Simulation summary

surface-bound Rh(CH3C(O)CHC(CH2)O)(C2H4)2 on rhodium (100)
functional: rev-vdW-DF2
remark: some starts fell apart, so it may be short-lived
length of the longest C-C bond within the adsorbed species: 1.51 Å
d_max(C-O) within the adsorbate: 1.34 Å
d(Rh–O) in the adsorbate: 2.38 Å